Calculations on Zr2VCo3 (P63/mmc) with DFT (PBEsol) (remark: without LO-TO splitting) yield a highest optical phonon frequency at Γ of 316 1/cm.

Calculations on Sr3SSe2 (Immm) with MACE-MPA-0+D3(BJ) (machine-learned potential) (remark: without LO-TO splitting) yield a highest optical phonon frequency at Γ of 195 1/cm.

With DFT (PBEsol), we obtain for tetragonal MgTaGe (P4/nmm) (remark: without LO-TO splitting) a highest optical phonon frequency at Γ of 283 1/cm.

Calculations on trigonal Co₂PtNiCu₄ (P3m1) with EAM (force field) (remark: without LO-TO splitting) yield a highest optical phonon frequency at Γ of 288 1/cm.

With SevenNet-0 (machine-learned potential), we obtain for NbMo2Al8 (C2/m) (remark: without LO-TO splitting) a highest optical phonon frequency at Γ of 289 1/cm.

Calculations on tetragonal SrNbIr (P4/nmm) with DFT (PBEsol) (remark: without LO-TO splitting) yield a highest optical phonon frequency at Γ of 248 1/cm.

Calculations on ScTi3 (Cmcm) with MACE-MPA-0 (machine-learned potential) (remark: without LO-TO splitting) yield a highest optical phonon frequency at Γ of 210 1/cm.

Calculations on monoclinic FeNb₂O₆ (C2/m) with DFT (PBEsol) (remark: without LO-TO splitting) yield a highest optical phonon frequency at Γ of 815 1/cm.

With PET-OMat-S (machine-learned potential), we obtain for SrScSb (P4/nmm) (remark: without LO-TO splitting) a highest optical phonon frequency at Γ of 211 1/cm.

With PET-OMat-S (machine-learned potential), we obtain for orthorhombic Cr₂Pd₆Ni (Fmmm) (remark: not the ground state; without LO-TO splitting) a highest optical phonon frequency at Γ of 250 1/cm.

With rVV10, we obtain for monoclinic NbFeS₅ (P2₁/m) (remark: without LO-TO splitting) a highest optical phonon frequency at Γ of 480 1/cm.

Calculations on orthorhombic SrZnGa₂Sn (Imm2) with DFT (PBEsol) (remark: without LO-TO splitting) yield a highest optical phonon frequency at Γ of 229 1/cm.

With DFT (PBEsol), we obtain for Zr2ZnAl (Amm2) (remark: without LO-TO splitting) a highest optical phonon frequency at Γ of 345 1/cm.

With DFT (PBEsol), we obtain for CaO3 (Aea2) (remark: without LO-TO splitting) a highest optical phonon frequency at Γ of 922 1/cm.

Calculations on monoclinic Ni₃Cu₄ (C2/m) with DFT (PBEsol) (remark: without LO-TO splitting) yield a highest optical phonon frequency at Γ of 301 1/cm.

With PET-MAD-S 1.6+D3(BJ) (machine-learned potential), we obtain for triclinic HgTl₄S₂ (P1̄) (remark: without LO-TO splitting) a highest optical phonon frequency at Γ of 207 1/cm.